Calculated properties

According to r2SCAN, monoclinic cobalt palladium copper germanide (CoPd$_2$CuGe$_2$) [C2/m, #12] has a formation energy of -0.2 eV per atom. At the r2SCAN level, orthorhombic lithium magnesium hydride (LiMgH$_3$) [Cmcm, #63] shows a formation energy of -0.3 eV per atom. At the r2SCAN+rVV10 level, Sc2SnTe5 [C2/m] shows a formation energy of -0.9 eV per atom. According to r2SCAN, tetragonal titanium tin oxide (TiSn$_2$O$_4$) [P4$_2$/mbc, #135] has a formation energy of -2.2 eV per atom. According to r2SCAN+U, monoclinic V$_3$Si$_2$O$_8$ [Pc, #7] has a formation energy of -2.7 eV per atom. At the r2SCAN+U level, Sc2GaTiO6 [R3] shows a formation energy of -3.2 eV per atom. According to r2SCAN+rVV10, LaSc3S6 [P21/c] (no spin) has a formation energy of -2.3 eV per atom. According to r2SCAN, triclinic zinc molybdenum oxide (Zn$_3$MoO$_6$) [P1, #1] has a formation energy of -1.8 eV per atom.